Calculated properties

hexagonal CaHgPb (P6$_3$mc) | r²SCAN | formation energy from the elements: -0.5 eV/atom
hexagonal YV$_3$B$_2$ (P6/mmm) | GGA-PBEsol | density: 5.61 g/cm³ | density of states at the Fermi level: 0.85 per eV per atom
orthorhombic AgBiSeS (Pmn2$_1$) | r²SCAN+D4 | volume per atom: 24 Å³/atom
LiBeSb (R3m) | r²SCAN+rVV10, without spin-orbit coupling, averaged at 300 K | average hole effective mass: 0.30 m₀